Computed values

Formula	Case	Method	Remark	NQCC C_Q for ¹⁷O [MHz]	EFG asymmetry parameter η
low-density a-InGaZnO4 model with ρ = 4.75 g·cm⁻³	O atom (bonded to 3 Ga; 2.63 Å from the defect) at an O vacancy holding one H (charge -1; as H on metal; the missing O was bonded to 2 In and 1 Ga; nearest metals Ga at 1.8 Å, In at 2.2 Å, Zn at 2.7 Å, Ga at 3.0 Å and In at 3.2 Å)	DFT (r2SCAN)	such values missed their lab check; a learned potential made the glass; it may ionize in a larger cell; metals trap two of the electrons, and in HSE06 such forms are almost never as stable as charge +1	5.89	0.39
amorphous indium gallium zinc oxide with an atomic ratio of In:Ga:Zn = 10:1:1	O atom (bonded to 3 In; 2.70 Å from the defect) (the lower in coupling of 2 such) at an O vacancy (charge 0; the missing O was bonded to 3 In; nearest metals In at 1.8 Å, In at 2.3 Å, In at 2.3 Å, In at 3.1 Å and In at 3.6 Å)	DFT (r2SCAN)	such values missed their lab check; a learned potential made the glass; it may ionize in a larger cell	4.85	0.27